Simulation summary

alpha-zirconium in P6_3/mmc by LDA => mean density of states in a window of roughly ±0.2 eV centred on EF 1.038 states/eV per atom, mean Fermi velocity ⟨vF⟩ 3.458 10⁵ m/s
MoReTe4 in Cm by optB88-vdW (remark: doubtful: it relaxed to a cell whose proportions differ from the given one's by over 8%) => mean density of states in a window of roughly ±0.2 eV centred on EF 0.557 states/eV per atom
LiSn3O4 in Cmmm, at 20 GPa by PBE => mean density of states in a window of roughly ±0.2 eV centred on EF 0.257 states/eV per atom
tetragonal FeMn in P4/nmm by PBEsol => mean density of states in a window of roughly ±0.2 eV centred on EF 1.306 states/eV per atom, mean Fermi velocity ⟨vF⟩ 2.000 10⁵ m/s, near-EF spin polarization 47.84 %, maximum site-projected spin moment 2.177 μB
TiCoGa5 in P4/mmm by LDA => mean density of states in a window of roughly ±0.2 eV centred on EF 0.427 states/eV per atom
tetragonal Co6FeMn in P4/mmm by optB86b-vdW => mean density of states in a window of roughly ±0.2 eV centred on EF 1.608 states/eV per atom, near-EF spin polarization -6.06 %, maximum site-projected spin moment 2.484 μB
cubic indium (In) in Im-3m, initial structure: BCC by r2SCAN => mean density of states in a window of roughly ±0.2 eV centred on EF 0.440 states/eV per atom, mean Fermi velocity ⟨vF⟩ 16.10 10⁵ m/s, C11 38.79 GPa, C12 45.07 GPa, C44 7.89 GPa
AuCd-type IrMo by r²SCAN+rVV10 => mean density of states in a window of roughly ±0.2 eV centred on EF 0.661 states/eV per atom, mean Fermi velocity ⟨vF⟩ 5.865 10⁵ m/s
Ta2GaAl in Cmmm by PBEsol => mean density of states in a window of roughly ±0.2 eV centred on EF 0.408 states/eV per atom, mean Fermi velocity ⟨vF⟩ 5.513 10⁵ m/s
orthorhombic Mo5Ta in Cmmm, under biaxial strain of +1% in the (001) plane by vdW-DF-cx (remark: doubtful: the average over energy may be far from the value at the Fermi level itself, and can even change the other way) => mean density of states in a window of roughly ±0.2 eV centred on EF 0.544 states/eV per atom
rhombohedral Cu2F3 in R-3c, constrained to the Ag2F3 lattice by PBEsol => mean density of states in a window of roughly ±0.2 eV centred on EF 0.964 states/eV per atom, near-EF spin polarization -99.60 %, maximum site-projected spin moment 0.414 μB
rhombohedral C2NbSi in R3m by PBE => mean density of states in a window of roughly ±0.2 eV centred on EF 0.468 states/eV per atom, mean Fermi velocity ⟨vF⟩ 3.320 10⁵ m/s
tetragonal Mn2N2Ni3Pd3 in P4mm, uniaxial strain ∥ [001]: -1.6% by PBE => mean density of states in a window of roughly ±0.2 eV centred on EF 0.656 states/eV per atom, near-EF spin polarization -43.53 %, maximum site-projected spin moment 4.160 μB, strain energy Es 2.163 meV atom⁻¹, uniaxial stress σ (positive in tension) -3.196 GPa
Fe2CoPt2Ir3 in Pmm2 by PW91 => mean density of states in a window of roughly ±0.2 eV centred on EF 1.033 states/eV per atom, near-EF spin polarization 9.23 %, maximum site-projected spin moment 2.871 μB
Heusler CuRh2Sn, under biaxial strain of +1.2% in the (001) plane by r2SCAN => mean density of states in a window of roughly ±0.2 eV centred on EF 0.369 states/eV per atom, mean Fermi velocity ⟨vF⟩ 5.509 10⁵ m/s, strain energy Es 2.338 meV atom⁻¹, average of the two in-plane principal stresses (tension taken as positive) 2.317 GPa
monoclinic Ag2Cu3PdSn2 in Pm, shear strain of +4.5% between the [010] and [001] directions by PBE => mean density of states in a window of roughly ±0.2 eV centred on EF 0.304 states/eV per atom, strain energy Es 3.178 meV atom⁻¹, τ 1.387 GPa
face-centered cubic metallic lead by LDA => mean density of states in a window of roughly ±0.2 eV centred on EF 0.477 states/eV per atom, mean Fermi velocity ⟨vF⟩ 14.59 10⁵ m/s
hexagonal AsCrNi in P-62m, under biaxial strain of -3.6% in the (0001) plane by PBE (remark: doubtful) => mean density of states in a window of roughly ±0.2 eV centred on EF 0.556 states/eV per atom, strain energy Es 22.83 meV atom⁻¹
monoclinic Ni3SbSn3 in Cm by PBEsol => mean density of states in a window of roughly ±0.2 eV centred on EF 0.455 states/eV per atom
tetragonal CoNiO6Sr2 in P4/mmm by WC => mean density of states in a window of roughly ±0.2 eV centred on EF 0.793 states/eV per atom, near-EF spin polarization -77.14 %, maximum site-projected spin moment 1.860 μB
orthorhombic ordered Hf0.2Zr0.4Ti0.4N in Immm, under biaxial strain of -1% in the (001) plane by PBEsol => mean density of states in a window of roughly ±0.2 eV centred on EF 0.368 states/eV per atom, strain energy Es 3.866 meV atom⁻¹, average of the two in-plane principal stresses (tension taken as positive) -5.835 GPa
monoclinic CHfNZr in Cm, constrained to the TiHfCN lattice by SCAN => mean density of states in a window of roughly ±0.2 eV centred on EF 0.203 states/eV per atom
HfMoN2 in P-6m2 by optB88-vdW => mean density of states in a window of roughly ±0.2 eV centred on EF 0.648 states/eV per atom, mean Fermi velocity ⟨vF⟩ 2.830 10⁵ m/s
Bi3P4, sheet, on the lattice of Bi3Se4 by LDA => mean density of states in a window of roughly ±0.2 eV centred on EF 0.845 states/eV per atom